Simulation summary

compound, space group, functional, net spin moment [Bohr magnetons per atom]
Mo6OsSi, Pm-3, r2SCAN, 0.00